Calculated properties

compound & case & theory & remark & result \\
\hline
reaction H2O* + O* → 2 OH* on Al-terminated γ-TiAl(110) & - & harmonic transition-state theory on RPBE//rev-vdW-DF2 & - & log10 of the forward rate constant in site⁻¹ s⁻¹ at 200 °C and unit coverages 11.7; log10 of the forward rate constant in site⁻¹ s⁻¹ at 300 °C and unit coverages 11.6; log10 of the forward rate constant in site⁻¹ s⁻¹ at 400 °C and unit coverages 11.5; log10 k_b (s⁻¹ per site, unit coverages) at 300 °C 12.8 \\
BHN(C(CH3)(NCH3))(CH3)* → Me-amd* + BH* on the Ru(0001) surface & Me-amd: N,N'-dimethylacetamidinate & harmonic transition-state theory on RPBE//rev-vdW-DF2 & - & log10 of the forward rate coefficient in s⁻¹ at 200 °C 5.5; log10 of the forward rate coefficient in s⁻¹ at 300 °C 7.1; log10 of the forward rate coefficient in s⁻¹ at 400 °C 8.2; log10 k_b (s⁻¹ per site, unit coverages) at 300 °C 8.9 \\
AlCl* and CH3CH(CH2)CH3* formation from Al(CH3CH(CH2)CH3)Cl* on the RhAl(110) surface terminated by aluminum and rhodium & - & harmonic transition-state theory on r2SCAN+rVV10//rev-vdW-DF2 & the same calculation in rev-vdW-DF2 missed its lab check on barriers & log10 of the forward rate coefficient in s⁻¹ at 200 °C 9.0; log10 of the forward rate coefficient in s⁻¹ at 300 °C 9.6; log10 of the forward rate coefficient in s⁻¹ at 400 °C 9.9; log10 k_b (s⁻¹ per site, unit coverages) at 300 °C 9.2 \\
the reaction H2* + F* → HF* + H* on Ir(111) precovered with 7.8 F per nm² & 1.03 nm² cell & harmonic transition-state theory on RPBE//rev-vdW-DF2 & an adsorbed state may be short-lived; may be too fast, as any rise to the separated fragments isn't counted & log10 of the forward rate constant in site⁻¹ s⁻¹ at 200 °C and unit coverages 11.2; log10 of the forward rate constant in site⁻¹ s⁻¹ at 300 °C and unit coverages 11.4; log10 of the forward rate constant in site⁻¹ s⁻¹ at 400 °C and unit coverages 11.6 \\
CCHC(CHC)CHC* dissociation into CCHCCHC* and CHC* on Ni(111) & - & harmonic transition-state theory on optB88-vdW//rev-vdW-DF2 & the same calculation in rev-vdW-DF2 missed its lab check on barriers & log10 of the forward rate coefficient in s⁻¹ at 200 °C 0.3; log10 of the forward rate coefficient in s⁻¹ at 300 °C 2.6; log10 of the forward rate coefficient in s⁻¹ at 400 °C 4.3; log10 k_b (s⁻¹ per site, unit coverages) at 300 °C 3.9 \\
reaction Al(Me-amd)(CH3)* → Al(Me-amd)* + CH3* on Rh(111) & Me-amd: N,N'-dimethylacetamidinate & harmonic transition-state theory on rev-vdW-DF2 & this method missed its lab check on barriers; no saddle, as the path falls straight to the products & log10 of the forward rate coefficient in s⁻¹ at 200 °C 7.9; log10 of the forward rate coefficient in s⁻¹ at 300 °C 9.2; log10 of the forward rate coefficient in s⁻¹ at 400 °C 10.2; log10 k_b (s⁻¹ per site, unit coverages) at 300 °C 9.6 \\
the reaction SiH4* → SiH3* + H* on Co/Si-terminated CoSi(100) & - & harmonic transition-state theory on rev-vdW-DF2 & this method missed its lab check on barriers; the saddle has no imaginary mode on a rigid slab; it probably has a faster way to split; the saddle is mainly another motion than the bond's breaking & log10 of the forward rate coefficient in s⁻¹ at 200 °C 12.0; log10 of the forward rate coefficient in s⁻¹ at 300 °C 12.1; log10 of the forward rate coefficient in s⁻¹ at 400 °C 12.2; log10 k_b (s⁻¹ per site, unit coverages) at 300 °C 9.0; log10 of the reaction probability per gas-surface collision at 300 °C 0.0 \\
the reaction Ni(Me-amd)2* + H* → Ni(Me-amd)* + HMe-amd* on Ni-terminated δ-Ni2Si(100) (axes b < a < c) & HMe-amd: N,N'-dimethylacetamidine, Me-amd: N,N'-dimethylacetamidinate & harmonic transition-state theory on optB88-vdW//rev-vdW-DF2 & the same calculation in rev-vdW-DF2 missed its lab check on barriers; the saddle is only one stage's, and another may be higher; the barrier may be far too high, as the path may not begin at the reactant's lowest pose; DFT didn't follow the whole path & log10 of the forward rate constant in site⁻¹ s⁻¹ at 200 °C and unit coverages 4.1; log10 of the forward rate constant in site⁻¹ s⁻¹ at 300 °C and unit coverages 5.7; log10 of the forward rate constant in site⁻¹ s⁻¹ at 400 °C and unit coverages 6.8; log10 k_b (s⁻¹ per site, unit coverages) at 300 °C 4.1 \\
surface decomposition of CH3C(CH2)OH* to CH3C(CH)OH* + H* on the Al termination of RuAl(100) & - & harmonic transition-state theory on rev-vdW-DF2 & this method missed its lab check on barriers & log10 of the forward rate coefficient in s⁻¹ at 200 °C -1.3; log10 of the forward rate coefficient in s⁻¹ at 300 °C 1.4; log10 of the forward rate coefficient in s⁻¹ at 400 °C 3.3; log10 k_b (s⁻¹ per site, unit coverages) at 300 °C 3.0; log10 of the reaction probability per gas-surface collision at 300 °C -4.9 \\
Co(CH2CHCH2)(CO)2* → Co(CO)2* + CH2CHCH2* on Al/Co-terminated CoAl(110) & - & harmonic transition-state theory on rev-vdW-DF2 & this method missed its lab check on barriers; no saddle was found on the path & log10 of the forward rate coefficient in s⁻¹ at 200 °C 4.7; log10 of the forward rate coefficient in s⁻¹ at 300 °C 6.3; log10 of the forward rate coefficient in s⁻¹ at 400 °C 7.5; log10 k_b (s⁻¹ per site, unit coverages) at 300 °C 5.1 \\
dissociation of adsorbed HCOOH into adsorbed CHOH and O on O-precovered Mo(110) (6.2 O atoms per nm²) & cell cross-section 1.12 nm^2 & harmonic transition-state theory on RPBE//rev-vdW-DF2 & the layer rearranges into a higher form than its reference, and a lower one may exist; the barrier may be too high, as the path starts above the reactants' lowest state & log10 of the forward rate coefficient in s⁻¹ at 200 °C 10.4; log10 of the forward rate coefficient in s⁻¹ at 300 °C 10.9; log10 of the forward rate coefficient in s⁻¹ at 400 °C 11.3 \\
reaction chain-C6* → CCCCC* + C* on Si-terminated tetragonal MoSi2(112) & chain-C6: a chain of bare carbon atoms & harmonic transition-state theory on optB88-vdW//rev-vdW-DF2 & the same calculation in rev-vdW-DF2 missed its lab check on barriers; the surface itself rearranges; only an estimate, as no saddle converged & log10 of the forward rate coefficient in s⁻¹ at 200 °C -5.2; log10 of the forward rate coefficient in s⁻¹ at 300 °C -1.9; log10 of the forward rate coefficient in s⁻¹ at 400 °C 0.4; log10 k_b (s⁻¹ per site, unit coverages) at 300 °C 4.6 \\
reaction Zr(N(CH3)2)2(Cp)* → Zr(N(CH3)2)2* + (Cp)* on Si-terminated ZrSi2(021) (axes c < a < b) & - & harmonic transition-state theory on rev-vdW-DF2 & this method missed its lab check on barriers; the saddle has no imaginary mode on a rigid slab; the barrier may be far too high, as the path may not begin at the reactant's lowest pose; DFT didn't follow the whole path & log10 of the forward rate coefficient in s⁻¹ at 200 °C -4.9; log10 of the forward rate coefficient in s⁻¹ at 300 °C -1.5; log10 of the forward rate coefficient in s⁻¹ at 400 °C 0.8; log10 k_b (s⁻¹ per site, unit coverages) at 300 °C 1.6 \\
Al(N(CH3)2)(C2H5)* → Al(C2H5)* + N(CH3)2* on Al3Sc(111) (mixed Al/Sc termination) & - & harmonic transition-state theory on r2SCAN+rVV10//rev-vdW-DF2 & the same calculation in rev-vdW-DF2 missed its lab check on barriers; the saddle has no imaginary mode on a rigid slab & log10 of the forward rate coefficient in s⁻¹ at 200 °C 5.8; log10 of the forward rate coefficient in s⁻¹ at 300 °C 7.1; log10 of the forward rate coefficient in s⁻¹ at 400 °C 8.1; log10 k_b (s⁻¹ per site, unit coverages) at 300 °C 9.6 \\
the reaction C2H6* → C2H5* + H* on Si-terminated CoSi2(111) & - & harmonic transition-state theory on r2SCAN+rVV10//rev-vdW-DF2 & the same calculation in rev-vdW-DF2 missed its lab check on barriers & log10 of the forward rate coefficient in s⁻¹ at 200 °C 1.2; log10 of the forward rate coefficient in s⁻¹ at 300 °C 2.9; log10 of the forward rate coefficient in s⁻¹ at 400 °C 4.1; log10 k_b (s⁻¹ per site, unit coverages) at 300 °C 0.8; log10 of the reaction probability per gas-surface collision at 300 °C -9.3 \\
the reaction SiI2OH* → SiI2* + OH* on Ru/Si-terminated CsCl-type RuSi(110) & - & harmonic transition-state theory on RPBE//rev-vdW-DF2 & - & log10 of the forward rate coefficient in s⁻¹ at 200 °C 0.7; log10 of the forward rate coefficient in s⁻¹ at 300 °C 2.9; log10 of the forward rate coefficient in s⁻¹ at 400 °C 4.3; log10 k_b (s⁻¹ per site, unit coverages) at 300 °C 13.0 \\
the reaction Al(CH3)3Cl* + Ti(CH3)Cl2* → Ti(CH3)2Cl2* + Al(CH3)2Cl* on Al-terminated Al3Ti(110) & - & harmonic transition-state theory on optB88-vdW//rev-vdW-DF2 & the same calculation in rev-vdW-DF2 missed its lab check on barriers; the saddle is only one stage's, and another may be higher; DFT didn't follow the whole path & log10 of the forward rate constant in site⁻¹ s⁻¹ at 200 °C and unit coverages 10.9; log10 of the forward rate constant in site⁻¹ s⁻¹ at 300 °C and unit coverages 11.1; log10 of the forward rate constant in site⁻¹ s⁻¹ at 400 °C and unit coverages 11.2 \\
elementary step CH2C(C)O* + * → CH2CO* + C* on Pt(111) & - & harmonic transition-state theory on optB88-vdW//rev-vdW-DF2 & the same calculation in rev-vdW-DF2 missed its lab check on barriers & log10 of the forward rate coefficient in s⁻¹ at 200 °C 5.4; log10 of the forward rate coefficient in s⁻¹ at 300 °C 6.7; log10 of the forward rate coefficient in s⁻¹ at 400 °C 7.7; log10 k_b (s⁻¹ per site, unit coverages) at 300 °C 3.7 \\
CH3CH* -> CH2CH* + H* on IrSi(011) with Si termination, in the b < a < c setting & - & harmonic transition-state theory on rev-vdW-DF2 & this method missed its lab check on barriers & log10 of the forward rate coefficient in s⁻¹ at 200 °C 3.4; log10 of the forward rate coefficient in s⁻¹ at 300 °C 5.1; log10 of the forward rate coefficient in s⁻¹ at 400 °C 6.3; log10 k_b (s⁻¹ per site, unit coverages) at 300 °C 5.4 \\
Ta(NH)F2* + H* → Ta(NH)F* + HF* on the N-terminated ε-TaN(10-11) surface & - & harmonic transition-state theory on RPBE//rev-vdW-DF2 & freeing the products takes more than this barrier; only an estimate, as no saddle converged; a reactant or product has no intact minimum & log10 of the forward rate constant in site⁻¹ s⁻¹ at 200 °C and unit coverages -15.0; log10 of the forward rate constant in site⁻¹ s⁻¹ at 300 °C and unit coverages -9.9; log10 of the forward rate constant in site⁻¹ s⁻¹ at 400 °C and unit coverages -6.3 \\
the reaction Ti(NH2)Cl4* → Ti(HCl)(NH)Cl3* on N/Ti-terminated TiN(100) & - & harmonic transition-state theory on RPBE//rev-vdW-DF2 & - & log10 of the forward rate coefficient in s⁻¹ at 200 °C 1.3; log10 of the forward rate coefficient in s⁻¹ at 300 °C 3.5; log10 of the forward rate coefficient in s⁻¹ at 400 °C 5.1; log10 of the reverse rate constant in s⁻¹ at 300 °C 11.6 \\
SiHOC(CH3)(CHC(CH3)(O))* → SiOC(CH3)(CHC(CH3)(O))* + H* on the Si-terminated PtSi(011) surface (b < a < c) & - & harmonic transition-state theory on rev-vdW-DF2 & this method missed its lab check on barriers & log10 of the forward rate coefficient in s⁻¹ at 200 °C 8.4; log10 of the forward rate coefficient in s⁻¹ at 300 °C 9.4; log10 of the forward rate coefficient in s⁻¹ at 400 °C 10.0; log10 k_b (s⁻¹ per site, unit coverages) at 300 °C 7.7 \\
elementary step CH3NC(CH3)N* + O* → CH3C(N)NCH2* + OH* on Cu(111) & - & harmonic transition-state theory on optB88-vdW//rev-vdW-DF2 & the same calculation in rev-vdW-DF2 missed its lab check on barriers & log10 of the forward rate constant in site⁻¹ s⁻¹ at 200 °C and unit coverages 4.9; log10 of the forward rate constant in site⁻¹ s⁻¹ at 300 °C and unit coverages 6.2; log10 of the forward rate constant in site⁻¹ s⁻¹ at 400 °C and unit coverages 7.1; log10 k_b (s⁻¹ per site, unit coverages) at 300 °C 7.7 \\
reaction Ti(N(CH3)2)3(Cp)* → Ti(N(CH3)2)3* + (Cp)* on Si-terminated C54-TiSi2(111) & - & harmonic transition-state theory on optB88-vdW//rev-vdW-DF2 & the same calculation in rev-vdW-DF2 missed its lab check on barriers; a much lower path may exist; DFT didn't follow the whole path & log10 of the forward rate coefficient in s⁻¹ at 200 °C 2.0; log10 of the forward rate coefficient in s⁻¹ at 300 °C 4.1; log10 of the forward rate coefficient in s⁻¹ at 400 °C 5.5; log10 of the reaction probability per gas-surface collision at 300 °C -5.0 \\
elementary step COH* → OH* + C* on Mo5Si3(110) with Si termination & - & harmonic transition-state theory on RPBE//rev-vdW-DF2 & - & log10 of the forward rate coefficient in s⁻¹ at 200 °C -2.0; log10 of the forward rate coefficient in s⁻¹ at 300 °C 0.6; log10 of the forward rate coefficient in s⁻¹ at 400 °C 2.3; log10 k_b (s⁻¹ per site, unit coverages) at 300 °C 0.4 \\
reaction Ni(EtCp)2* + H* → Ni(EtCp)* + EtCpH* on Al/Ni-terminated NiAl(110) & EtCpH: 1-ethylcyclopentadiene & harmonic transition-state theory on rev-vdW-DF2 & this method missed its lab check on barriers; the path may rise further; only an estimate, as no saddle converged & log10 of the forward rate constant in site⁻¹ s⁻¹ at 200 °C and unit coverages 2.0; log10 of the forward rate constant in site⁻¹ s⁻¹ at 300 °C and unit coverages 4.1; log10 of the forward rate constant in site⁻¹ s⁻¹ at 400 °C and unit coverages 5.5; log10 k_b (s⁻¹ per site, unit coverages) at 300 °C -7.7 \\
reaction HCHO(a) → HCO(a) + H(a) on RhSi(011) in the MnP structure with Si termination (axes b < a < c) & - & harmonic transition-state theory on rev-vdW-DF2 & this method missed its lab check on barriers & log10 of the forward rate coefficient in s⁻¹ at 200 °C 4.1; log10 of the forward rate coefficient in s⁻¹ at 300 °C 5.6; log10 of the forward rate coefficient in s⁻¹ at 400 °C 6.7; log10 k_b (s⁻¹ per site, unit coverages) at 300 °C 8.4; log10 of the reaction probability per gas-surface collision at 300 °C 0.0 \\
dissociation of adsorbed CH3NH into adsorbed CH2NH and H on the Hf/N-terminated HfN(100) surface & - & harmonic transition-state theory on optB88-vdW//rev-vdW-DF2 & the same calculation in rev-vdW-DF2 missed its lab check on barriers; the program warned about an electronic state & log10 of the forward rate coefficient in s⁻¹ at 200 °C 5.8; log10 of the forward rate coefficient in s⁻¹ at 300 °C 7.1; log10 of the forward rate coefficient in s⁻¹ at 400 °C 8.0; log10 k_b (s⁻¹ per site, unit coverages) at 300 °C 5.7 \\
reaction Cu(dmap)2* → Cu(CH3N(CH3)CH2C(CH3)O)(dmap)* + H* on Al-terminated θ-CuAl2(001) precovered with 15.9 Al per nm² & 1.83 nm² cell, dmap: 1-dimethylamino-2-propoxide & harmonic transition-state theory on r2SCAN+rVV10//rev-vdW-DF2 & the same calculation in rev-vdW-DF2 missed its lab check on clean surfaces' barriers; an adsorbed state may be short-lived; may be too fast, as any rise to the separated fragments isn't counted & log10 of the forward rate coefficient in s⁻¹ at 200 °C -2.7; log10 of the forward rate coefficient in s⁻¹ at 300 °C 0.0; log10 of the forward rate coefficient in s⁻¹ at 400 °C 2.0 \\
formation of MoO(NH)Cl3* and HCl* from MoO(NH)Cl4* and H* on the (001) facet of β-Mo2N terminated by both molybdenum and nitrogen & - & harmonic transition-state theory on RPBE//rev-vdW-DF2 & a much lower path may exist; only an estimate, as no saddle converged; further bonds break past the saddle & log10 of the forward rate constant in site⁻¹ s⁻¹ at 200 °C and unit coverages -11.7; log10 of the forward rate constant in site⁻¹ s⁻¹ at 300 °C and unit coverages -7.2; log10 of the forward rate constant in site⁻¹ s⁻¹ at 400 °C and unit coverages -4.1; log10 k_b (s⁻¹ per site, unit coverages) at 300 °C -18.6 \\
surface reaction cyclo[CCCHCHCHCH]* → CCHCHCHCHC* on a Mo3Si(110) surface terminated by Si & - & harmonic transition-state theory on optB88-vdW//rev-vdW-DF2 & the same calculation in rev-vdW-DF2 missed its lab check on barriers & log10 of the forward rate coefficient in s⁻¹ at 200 °C -2.1; log10 of the forward rate coefficient in s⁻¹ at 300 °C 0.7; log10 of the forward rate coefficient in s⁻¹ at 400 °C 2.6; log10 of the reverse rate constant in s⁻¹ at 300 °C 6.1 \\
surface reaction W(CH3)_ads → W(CH2)_ads + H_ads on single-crystal W(110) & - & harmonic transition-state theory on RPBE//rev-vdW-DF2 & - & log10 of the forward rate coefficient in s⁻¹ at 200 °C 5.2; log10 of the forward rate coefficient in s⁻¹ at 300 °C 6.3; log10 of the forward rate coefficient in s⁻¹ at 400 °C 7.1; log10 k_b (s⁻¹ per site, unit coverages) at 300 °C 6.9 \\